Computed values

Crystal  Case  Functional  Remark  Result
CH2C/NiAl(100) (Al-terminated)  -  rev-vdW-DF2  -  shortest bond from adsorbate C to surface Al 1.99 Å; shortest bond from adsorbate C to surface Ni 2.34 Å; C-C bond length within the adsorbate 1.52 Å; C-H bond length within the adsorbate 1.10 Å
CH3CHNCH3 on the Al/Cu-terminated (101) facet of the θ phase of CuAl2  -  rev-vdW-DF2  -  shortest bond from adsorbate C to surface Al 2.02 Å; shortest bond from adsorbate N to surface Al 1.92 Å; shortest bond from adsorbate N to surface Cu 2.07 Å; C-C bond length within the adsorbate 1.53 Å; longest C-N bond length within the adsorbate 1.49 Å
Cp adsorbed on Al/Cu-terminated η2-CuAl(001) (axes b < c < a)  -  rev-vdW-DF2  -  shortest bond from adsorbate C to surface Al 2.15 Å; longest C-C bond length within the adsorbate 1.46 Å
CH3C(CH3)NCCH3/Ni2Al3(10-11) (Al-terminated)  -  rev-vdW-DF2  -  shortest bond from adsorbate C to surface Al 2.03 Å; shortest bond from adsorbate N to surface Al 1.99 Å; longest C-C bond length within the adsorbate 1.52 Å; longest C-N bond length within the adsorbate 1.47 Å
C2H4 adsorbate on the RhAl(110) slab with mixed Al–Rh termination and a pre-existing Al adlayer of 11.9 atoms/nm²  1.01 nm² cell  rev-vdW-DF2  -  shortest bond from adsorbate C to surface Al 2.02 Å; C-H bond length within the adsorbate 1.10 Å; C-C bond length within the adsorbate 1.53 Å
CF2 adsorbed on hydroxylated α-Al2O3(0001), with 5.1 terminal OH and 5.1 bridging OH per nm²  coverage 0.73 per nm², intact  r2SCAN+rVV10  at best metastable, as a reacted form is lower in r2SCAN+rVV10; a bond of the surface opens  shortest bond from adsorbate C to surface Al 2.01 Å; shortest bond from adsorbate C to surface O 1.38 Å; shortest hydrogen bond (O-H···F, from the surface's H to the acceptor) 1.53 Å; largest change in C-F bond length on adsorption 0.150 Å